Simulation summary

- cubic Fe (space group Im-3m, #229), in shear on (110) along [1-11], other stresses relaxed: DFT-r2SCAN (remark: the same calculation in PBEsol missed its lab check; functionals differ widely for this metal) ideal shear strength (first peak of the true stress) 5.44 GPa
- O-terminated TiN(111) with 1 ML O on the sites of the next N layer and H on 1/3 of the O atoms, MoOCl4 adsorbed, 0.93 nm² cell: transition-state theory on rev-vdW-DF2//r2SCAN+rVV10 (remark: not checked against measurements; includes a rearrangement of the surface) Arrhenius activation energy of molecular desorption (250 °C) 1.42 eV, log10 of the rate constant of molecular desorption in s⁻¹ (150 °C) 1.2, log10 of the rate constant of molecular desorption in s⁻¹ (250 °C) 4.5, log10 of the rate constant of molecular desorption in s⁻¹ (350 °C) 6.6, log10 of the rate constant of molecular desorption in s⁻¹ (450 °C) 8.2
- unpassivated AlN(10-10) surface, etch step CHF3(g) → CF2 (near the surface, with no covalent bond to it) + F (on 1 Al) + H (on 1 N) (CHF3 breaking its C-F bond), 0.93 nm² cell: r2SCAN+rVV10 change in the cell's outward dipole (with the products adsorbed, from the surface before the step) -0.13 e Å
- interstitial H2 molecule in a-InGaZnO of composition In:Ga:Zn = 10:1:1, mean over sites beside voids: DD-PBE0 + transition-state theory with r2SCAN prefactors (remark: a learned potential made the glass; not checked against measurements) log10 of the lowest-barrier hop's rate per second (charge 0, from H2 to one H on metal and a hydroxyl, at 100 °C) 7.1, log10 of the lowest-barrier hop's rate per second (charge 0, from H2 to one H on metal and a hydroxyl, at 250 °C) 8.5, log10 of the lowest-barrier hop's rate per second (charge 0, from H2 to one H on metal and a hydroxyl, at 400 °C) 9.2
- bare Ru(0001), Ru atom (bonded to 7 C, and to 2 Ru of the surface) of intact adsorbed tricarbonyl(1,3-cyclohexadiene)ruthenium, coverage 0.99 per nm²: r2SCAN+rVV10 (remark: at best metastable, as a reacted form is lower) shortest bond length Ru-C 1.95 Å, longest bond length Ru-C 2.25 Å, shortest bond length Ru-Ru (to the surface) 2.76 Å, longest bond length Ru-Ru (to the surface) 2.77 Å, height above the adsorbate-free surface's top heavy atom 2.4 Å
- amorphous SiO2 surface bearing 4.1 OH groups per nm², reaction O-H* + MoCl5 → O-MoCl4* + HCl at a full inhibitor layer of benzotriazole (bound by benzotriazole + OH* → C6H4N3* + H2O; 2.1 per nm²), less one molecule per cell,, 1.45 nm² cell: HSE06-D3(BJ)//r2SCAN+rVV10 (remark: not checked against measurements; one patch of a glass that a learned potential made; the reference layer relaxed to a lower form; the slab has a lower form) transition-state energy (relative to the separated reactants) -0.17 eV, activation barrier (from the adsorbed state) 0.84 eV, shift of the transition-state energy by the inhibitor (inhibited less uninhibited surface, each at its best site) 0.34 eV, reaction energy (from the separated reactants to the adsorbed products) -0.30 eV, reaction energy (from the separated reactants to the separated products) -0.09 eV
- decomposition of surface-bound MoO2 to surface-bound MoO and O on Mo(321) with 16.2 coadsorbed Si atoms per nm², 1.11 nm² cell: harmonic transition-state theory on rev-vdW-DF2 (remark: this method missed its lab check on clean surfaces' barriers; the barrier may be far too high, as the path may not begin at the reactant's lowest pose; the saddle has no imaginary mode on a rigid slab) log10 of the backward rate constant in s⁻¹ (300 °C, per site at unit coverages) -0.1
- amorphous In-Ga-O with In:Ga = 1:2, O atom (bonded to 2 In and 1 Ga; 3.77 Å from the defect) at an O vacancy (charge +2; the missing O was bonded to 1 In and 2 Ga; nearest metals Ga at 1.7 Å, Ga at 1.9 Å, In at 2.2 Å, In at 3.2 Å and Ga at 3.5 Å): DFT-r2SCAN (remark: not checked against measurements; a learned potential made the glass; without the cell's charged background, about 0.2 eV higher per unit of positive charge; with the core hole its sign may differ) initial-state O 1s binding-energy shift (relative to its element's mean in the defect-free film) -0.82 eV, initial-state O 1s binding-energy shift (relative to the same atom without the defect) 0.00 eV
- Si-I, Ge interstitial, charge +1, spin 1/2, about C3v symmetry, nucleus: Si with 4 Si at 2.35 to 2.36 Å, 4.51 Å from the atom with the most spin, mean of 3 alike: DFT-HSE06 (remark: this charge is never the stable one; probably depends on the cell's size) net spin on the atom (in its Voronoi cell) 0.019 electrons, net s spin on the atom (in its PAW sphere) 0.006 electrons, net p spin on the atom (in its PAW sphere) 0.005 electrons
- gas-phase ion-pair formation e⁻ + InCl3(NMe3) → InCl3⁻ + NMe3⁺ + e⁻: r2SCAN-D4//ωB97X-D3(BJ) (remark: not checked against measurements) thermochemical threshold energy at 0 K 6.48 eV
- amorphous HfO2 surface bearing 6.7 OH groups per nm², reaction O-[C4H12NSi]* + HfCl4 → O-HfCl3* + [C4H12NSi]Cl at a full inhibitor layer of bis(dimethylamino)dimethylsilane (bound by SiMe2(NMe2)2 + H* → SiC4H12N* + C2H7N; 1.7 per nm²), 1.19 nm² cell: r2SCAN+rVV10 (remark: not checked against measurements; one patch of a glass that a learned potential made) reaction energy (from the separated reactants to the adsorbed products) -0.25 eV, reaction energy (from the separated reactants to the separated products) 0.22 eV
- the aqueous cleavage of the Si-N bond of Si(CH3)(OH)2-NHSiH3 (a cluster model of SiCN) by F⁻, 3 further explicit waters, etchant at 1 mol/L, associative path: PBE0-D3(BJ)/SMD//B3LYP-D4 (remark: this method missed its lab check; the change with temperature is unreliable; ωB97M-V's Si-N barriers are far below those from measured etch rates) log10 of the Eyring rate per bond in s⁻¹ (80 °C, 1 mol/L of etchant) -0.1
- amorphous In-Ga-O with In:Ga = 1:5, H atom (neighbours Ga at 1.65 Å (which has 4 O), In at 2.04 Å (5 O); nearest O at 2.53 and 2.54 Å) at an O vacancy holding one H (charge 0; as H on metal; the missing O was bonded to 1 In and 3 Ga; nearest metals Ga at 1.9 Å, Ga at 2.1 Å, In at 2.3 Å, Ga at 2.3 Å and In at 3.5 Å): HSE06 on r2SCAN geometries (remark: a learned potential made the glass; it may ionize in a larger cell; this form is never the stable one in HSE06) net s spin on the atom (in its PAW sphere) 0.012 electrons
- cubic Al (space group Fm-3m, #225), ledge along [010] on the (100)-oriented surface, unreconstructed, one layer high, from the vicinal (401) surface with terraces 8.0 Å wide, for the Al atom with 11 neighbours within 3.41 Å: DFT-PBEsol outward displacement from the bulk site (normal to the vicinal surface) -0.03 Å, mean change in its bond lengths from the bulk -0.2 %
- the gas-phase dissociative electron attachment e⁻ + InCl3(thf) → InCl2(thf) + Cl⁻, thf: tetrahydrofuran: B2GP-PLYP-D3(BJ)//ωB97X-D3(BJ) (remark: not checked against measurements) thermochemical threshold energy at 0 K 0.45 eV
- wurtzite GaN co-doped with Li (4.17% of cation sites) and Ti (8.33% of cation sites), stress-free, one quasi-random Ga42Ti4Li2N48 cell: DFT-HSE06 (remark: not checked against measurements) electromechanical coupling kt² 1.7 %